DFT results

Compound  Symmetry  Theory  E_f [eV atom⁻¹]
YPtGa5  P4/mmm  r²SCAN  -0.60
Ca3W2Si3O12  Ia-3d, No. 230  r2SCAN+U  -2.94
Rh2CuAl3  Cmmm, No. 65  r²SCAN  -0.84
IrCu2Zn  I-4m2  r²SCAN  -0.05
PbAlF5  I4/m, No. 87  r²SCAN  -3.32
Gd2Cu(SO4)2(TeO3)2  P-1, No. 2  r²SCAN  -1.96
RhIr3Al4  I4/mmm, No. 139  r²SCAN  -1.07
Cu2SeBr3  C2/m, No. 12  r2SCAN+rVV10  -0.27
Ba2SrCu2HgO6  P4/mmm, No. 123  r²SCAN  -1.86
KNa2AgCl4  Cmcm, No. 63  r2SCAN+rVV10  -1.77
K3Zn2HF6  I4/mmm, No. 139  r²SCAN  -2.49
Y2MgRh5Si2  P4/mbm, No. 127  r²SCAN  -0.98